Calculated properties

r²SCAN run on Cu₂NiBS₄ (space group I-4) finished: net moment = 0.00 μB/atom
r²SCAN run on Pt₃Cu₄ (space group R3) finished: plasma frequency = 4.28 eV, rms Fermi velocity = 4.25 ×10⁵ m/s, resistivity times mean free path = 12.1 ×10⁻¹⁶ Ω m², lowest plasma frequency = 4.27 eV, highest plasma frequency = 4.30 eV, resistivity times mean free path along best axis = 11.5 ×10⁻¹⁶ Ω m²
r2SCAN+U run on Na₃V(SO₄)₃ (space group P-1) finished: shear modulus = 22.7 GPa, Young's modulus = 58.1 GPa, Poisson ratio = 0.28, density = 2.88 g/cm³, hydrostatic bulk modulus = 42.7 GPa, universal anisotropy index = 0.61
r2SCAN+rVV10 run on K₂CeSc₂Se₆ (space group C2/m) finished: elastic constant (C44) = 18.0 GPa, elastic constant (C55) = 16.8 GPa, elastic constant (C66) = 26.6 GPa, elastic constant (C15) = -6.5 GPa, elastic constant (C25) = 8.1 GPa, elastic constant (C35) = 0.4 GPa